Simulation summary

Crystal & Space group & System & Functional & Remark & Result \\
\hline
tetragonal AlFe2W & P4/mmm & - & PBEsol & - & elastic constant C13 197.6 GPa; elastic constant C33 340.5 GPa; elastic constant C44 149.5 GPa; νH 0.297; polycrystalline longitudinal elastic wave velocity vl 6.028 km/s; shear sound speed (polycrystalline) 3.241 km/s \\
CaLaSi2 & Cmcm & (001) surface, 13.1 Å film & PBEsol & - & E_surf 1.09 J/m2 \\
TaAuAg & P4/nmm & - & HISS & - & computed band gap 0.00 eV \\
cubic Rh6SbSn & Fm-3m & V_Rh⁰ defect, 32-atom cell & r²SCAN & - & density of electronic states g(E) within roughly 0.4 eV on either side of the Fermi level 0.956 states/eV per atom \\
fergusonite lanthanum orthoniobate & - & (110) surface plane, 4.9 Å film & PBEsol & - & ionization potential 7.01 eV \\
trigonal Ga6Hf10N & P-31m & (11-20) surface plane, 7.9 Å film & MACE-MPA-0 (machine-learned potential) & - & E_surf 1.80 J/m2 \\
rhombohedral CaGe2P2 & R-3m & nanosheet, 1 layer & PET-OMat-S (machine-learned potential) & doubtful: it includes the strain energy of another functional's geometry & formation energy per atom -0.40 eV per atom \\
SrMgAg2In2 & P-3m1 & (11-20) surface, 9.4 Å film & N12 & doubtful & density of electronic states g(E) within roughly 0.2 eV on either side of the Fermi level 0.582 states/eV per atom \\
tetragonal CaCu2Sr2 & P4/mbm & La_Ca defect, 1 in 6 & r²SCAN & - & substitution energy 0.23 eV \\
RbIn4I5 & - & (100) film, about 11 Å thick ({310} on the underlying cubic axes), with Au for the outermost In & PBEsol & - & ionization potential 4.88 eV \\
hexagonal AgAu2Cd3Y3 & P-62m & - & SCAN & - & density of electronic states g(E) within roughly 0.4 eV on either side of the Fermi level 0.629 states/eV per atom \\
calcite-type InBO3 & R-3c & - & LDA & doubtful: it includes the strain energy of another functional's geometry & formation energy per atom -2.30 eV per atom \\
tetragonal Co4GaSc5 & P4/mmm & (101) surface plane, 9.2 Å film & rev-vdW-DF2 & - & density of electronic states g(E) within roughly 0.2 eV on either side of the Fermi level 0.742 states/eV per atom; largest local spin magnetic moment μ_spin 0.921 μ_B \\
CuGa2Te4 & - & (101)-oriented film, about 10 Å thick (on the ordered crystal's own axes), with Se for the outermost Te & PBEsol & - & density of electronic states g(E) within roughly 0.2 eV on either side of the Fermi level 0.575 states/eV per atom \\
B11 AuTi & P4/nmm & Zn_Au defect, 1 in 16 & PET-MAD-S 1.6 (machine-learned potential) & - & substitution energy 0.59 eV \\
tetragonal MgNa2Se4Sn & I-4 & (100) surface plane, 17.2 Å film & HISS & - & ionization potential 6.86 eV \\
AlB7N4P4 & Cm & sheet, 1 layer & rVV10 & - & formation energy per atom -0.34 eV per atom \\
Rb3Li2I5 & Immm & (010) surface, 6.1 Å film & r²SCAN & - & conduction band minimum below the vacuum level 1.47 eV \\
Ta2BSe2 & R-3m & - & rev-vdW-DF2 & doubtful: it includes the strain energy of another functional's geometry & formation energy per atom -0.84 eV per atom \\
TaWO4 & - & (100) film, about 8 Å thick ({001} on the underlying tetragonal axes), with Nb for the outermost Ta & r²SCAN & doubtful: the cells may differ in a second way, such as a distortion that only some of them made, so their differences needn't come from the stated change & workfunction 3.45 eV \\
cubic Au7Bi & Fm-3m & V_Au⁰ defect (next to 10 Au and 2 Bi), 32-atom cell & HSE06 & - & density of electronic states g(E) within roughly 0.4 eV on either side of the Fermi level 0.287 states/eV per atom \\
LuBiO2 & R-3m & - & vdW-DF-cx & - & elastic constant C33 267.6 GPa; elastic constant C44 17.44 GPa; νH 0.345; polycrystalline longitudinal elastic wave velocity vl 4.138 km/s; shear sound speed (polycrystalline) 2.011 km/s; Debye temperature from elastic constants 258.7 K \\
trigonal AtO6RhSr & P312 & - & PET-MAD-S 1.6 (machine-learned potential) & - & shear modulus (VRH average) 38.20 GPa; modulus of elasticity (Hill average) 100.7 GPa; elastic constant C11 194.4 GPa; elastic constant C12 118.1 GPa; elastic constant C13 54.74 GPa; elastic constant C33 89.97 GPa \\
orthorhombic Cl3K2Tl & Immm & - & HSE06 & - & cell volume per atom 32.8 Å3/atom \\
monoclinic ordered LiTe0.5S1.5 & P21/c & (001) surface plane, 11.5 Å film & rMS-RPBEl & - & ionization potential 5.40 eV \\
InAlTe3 & P21/c & - & r²SCAN+D4 & - & computed lowest direct bandgap 1.042 eV \\
trigonal FeIO6Rb & P312 & (11-20) surface plane, 7.5 Å film & PBEsol & - & magnetic moment per atom 0.37 μB/atom \\
trigonal PtS6SnZr & P3m1 & - & HSE06+D3(BJ) & - & computed largest spacing between adjacent energy levels near the Fermi level 1.025 eV; computed electronic gap between occupied and empty levels 1.025 eV \\
Be6NiZn & R-3m & (11-20) surface, 7.3 Å film & SG4 & - & workfunction 4.93 eV \\
La8P4S3 & C2/m & neutral La vacancy (next to 3 P and 3 S), 30-atom cell & SCAN & - & density of electronic states g(E) within roughly 0.4 eV on either side of the Fermi level 0.494 states/eV per atom \\
monoclinic Ac2Cu2O5 & C2/m & (100) surface plane, 12.7 Å film & HISS & - & computed band gap 0.00 eV \\
Ca4ZnAl & P4/mmm & - & r²SCAN & - & computed band gap 0.00 eV \\